Calculated properties

Within B1WC, AgAuZnSiS4 (space group I-4) (under biaxial strain of +1% in the (001) plane) is found to have a theoretical direct gap Eg,dir of 1.825 eV.

CBr2Se4 (space group Pna21) was studied in DSH, where its theoretical direct gap Eg,dir equals 3.101 eV.

Within OFR2, stannite Cu2ZnSiTe4 (space group I-42m) (+0.8% biaxial strain in the (001) plane) is found to have a theoretical direct gap Eg,dir of 0.361 eV. Experiment gives unstrained Cu2ZnSiTe4 (stannite, I-42m) a band gap of 1.47 eV (300 K, direct).

Within DFT-HSE06, BiPTe2S4 (space group P1) (at 2 GPa) (remark: doubtful: the cells may differ in a second way, such as a distortion that only some of them made, so their differences needn't come from the stated change) is found to have a theoretical direct gap Eg,dir of 1.861 eV.